DFT results

Calculations on one H2O molecule in HfSiO4 with an amorphous structure (closest guest–host pair H···O at 2.01 Å, in one cell's bottleneck, bounded by a ring of 7 Si plus 7 O and centred 2.25 Å from the nearest atom of the glass without the guest) with transition-state theory on r2SCAN+rVV10 (remark: not checked against measurements; a learned potential made the glass; may hold only below about 10^-9 Pa; for the intact gas, which may also react with the glass; one of the path's saddles is unconfirmed, so the barrier may be too low; a lower path may be missing; uncertain by an order of magnitude or more; a real film may be far more permeable) yield a log10 of that cell's dilute-gas permeability in mol/(m s Pa) at 25 °C of -16.5.

With BEEF-vdW on rev-vdW-DF2 geometries, we obtain for an ordered monolayer of the carboxylic acid C13H23F3O2 (R-COOH → RCOO* + ½ H2, R = 12,12,12-trifluorododecyl) on bare Ru(0001) substrate (3.97 × 10¹⁴ molecules/cm², 1 per cell) (remark: this kind of calculation missed its lab check; such changes were mostly too negative) a WF shift vs. uncoated substrate of -0.43 eV.

Calculations on interstitial N next to interstitial N in diamond cubic Si [Fd-3m] (charge 0, C2h symmetry, local vibrational mode: the 2nd highest of 8, shared by the defect's N and N) with r2SCAN meta-GGA yield a harmonic frequency ω of 976 cm-1, a vibrational wavenumber in the harmonic approximation using a cell with 64 sites and a single k point of 979 cm-1 and a harmonic LVM frequency (defect nitrogen pair as ¹⁵N¹⁵N instead of ¹⁴N¹⁴N) of 950 cm-1.

Calculations on a substitutional Ni impurity at the Ti site (Ni_Ti) in tetragonal Al3Ti [I4/mmm, tetragonal] (element-rich limits at μi = μi(pure element) or where a vacancy formation energy reaches zero, other compounds neglected) with r2SCAN meta-GGA (remark: not checked against measurements) yield a defect formation energy of dissolved Ni, Ti-rich chemical potentials, bulk Ni reference of 1.41 eV and a defect formation energy of dissolved Ni, Al-rich chemical potentials, bulk Ni reference of -0.32 eV.

With r2SCAN meta-GGA, we obtain for Ir-site Ru at the [1-10] symmetric tilt Σ3 (111) grain boundary in CsCl-type IrAl (A = 0.62 nm² per solute) (remark: not checked against measurements; the fracture surfaces are metastable) a solute-induced change in the work of separation per solute atom in the Rice-Wang model, lowest-energy site on either fracture surface (negative = embrittling) of 0.13 eV, a change in ideal work of separation per area, solute in its most stable free-surface site on either side of 0.03 J/m² and a surface segregation energy from a substitutional site in bulk IrAl, solute at its most stable site on either fracture surface (negative if bound) of 0.76 eV.

With harmonic transition-state theory on r2SCAN+rVV10//rev-vdW-DF2, we obtain for P2* → 2 P* on Al/Rh-terminated RhAl(110) (remark: the same calculation in rev-vdW-DF2 missed its lab check on barriers) a base-10 logarithm of the per-site reverse rate constant in s⁻¹ at 300 °C and unit coverages of 6.9.

With r2SCAN on PBEsol geometries, we obtain for Al lattice sites left vacant at random in trigonal Al3Ni2 [P-3m1, trigonal] (defect-to-lattice-site ratio 3.0:100, corresponding to 5% of the aluminum positions) a N(EF) of 0.29 states/(eV atom).

Calculations on O adsorbed on clean Pt(111), coverage 3.7 nm⁻² (0.80 nm² supercell) with r2SCAN+rVV10 (remark: from a provisional projection; r2SCAN+rVV10's magnetism here may be an artefact) yield a mean ICOHP per O–Pt bond for O adsorbed in an fcc hollow and coordinated to 3 Pt of -3.21 eV and an O–Pt bond order ⟨ICOBI⟩ for added O with 3-fold Pt coordination in an fcc hollow of 0.43.

Calculations on the gas-phase ion-pair formation e⁻ + CH2=NH → CH2⁺ + NH⁻ + e⁻ (parent molecule: methanimine) with r2SCAN-D4//ωB97X-D3(BJ) (remark: not checked against measurements) yield a thermochemical threshold at 0 K of 16.61 eV.

Calculations on an O atom (bonded to 1 Ga and 2 Zn; 2.98 Å from the defect) at an O vacancy holding one H (charge +1; as H on metal; the missing O was bonded to 1 Ga and 3 Zn; nearest metals Zn at 1.8 Å, Zn at 1.9 Å, Zn at 2.3 Å, Ga at 2.8 Å and Zn at 3.3 Å) in amorphous In-Ga-Zn oxide (In:Ga:Zn = 1:3:6) with HSE06 on r2SCAN geometries (remark: such values missed their lab check; a learned potential made the glass) yield an electric quadrupole coupling constant C_Q of the O-17 nucleus of 6.03 MHz.

Calculations on the aqueous cleavage of the Si-O bond of Si-OH at a corner of the cage Si4O6, whose other corners bear H (a cluster model of SiO2) by F⁻ (3 additional explicit water molecules, 1 M etchant, associative mechanism) with PBE0-D3(BJ)/SMD//B3LYP-D4 (remark: this method missed its lab check) yield a G(INT3, adduct) − G(separated reactants) at 25 °C of 20.5 kJ/mol and a ΔG‡ of TS4 (Si–O bond scission) measured from the separated reactants at 25 °C of 27.0 kJ/mol.

With RPBE on r2SCAN geometries, we obtain for Co diffusing by the vacancy mechanism in hexagonal AlNTi2 [P6_3/mmc, hexagonal] (substituting for Al, as a complex with a vacant Al site) (remark: not checked against measurements) a solute–vacancy binding energy (positive = attractive) of -0.04 eV.

With harmonic transition-state theory on RPBE//rev-vdW-DF2, we obtain for Mo(NH3)Cl3* → MoCl3* + NH3* on the Mo/N-terminated β-Mo2N(001) surface (remark: the barrier may be far too high, as the path may not begin at the reactant's lowest pose) a log10 k_fwd (s⁻¹) at 200 °C of 3.2, a log10 k_fwd (s⁻¹) at 300 °C of 4.9 and a log10 k_fwd (s⁻¹) at 400 °C of 6.0.

With TASK on r2SCAN+rVV10 geometries, we obtain for 2H-phase WS2 (P63/mmc) with 1% P-for-S substitution (dopant concentration 3.7×10²⁰ cm⁻³) (periodically doped bulk layered solid, neutral dopants, cell held at the pristine r2SCAN+rVV10 size and shape, no spin-orbit interaction) (remark: not checked against measurements) a valence band maximum minus Fermi energy for the pristine crystal with an equal number of holes in the rigid-band picture of 0.280 eV and a DOS(EF) of the pristine host under equivalent rigid-band hole doping of 2e+21 per eV per cm³.

With DFT (PBEsol), we obtain for the 180° domain wall on (11-20) in wurtzite GaN (the armchair inversion boundary, at +5% biaxial strain across the polar axis) (remark: not checked against measurements) a domain wall formation energy (DWE) of 267.4 mJ/m², an activation energy per unit area for moving the entire domain wall one step of 215.5 mJ/m² and a polarization change across the domain wall of 234.3 μC/cm².

Calculations on the attack of aqueous HO2⁻ on the Si model cluster SiH(SiH3)2-SiH3 that splits the Si–Si bond while preserving the anion's O–O linkage (3 additional explicit water molecules, 1 M etchant, associative mechanism) with r2SCAN-D4/SMD//B3LYP-D4 (remark: this method missed its lab check) yield a Gibbs energy change ΔG for forming the prereaction complex from the separated reactants at 25 °C of 24.8 kJ/mol, a free energy of the Si–O bond-forming transition state TS1 relative to the isolated reactants at 25 °C of 35.3 kJ/mol, a free energy of the adduct intermediate relative to the isolated reactants at 25 °C of 26.3 kJ/mol, a ΔG‡ measured from the separated reactants at 25 °C (TS2: Si–Si scission and H transfer) of 76.2 kJ/mol and a product-complex free energy at 25 °C, referenced to the free reactants of -33.0 kJ/mol.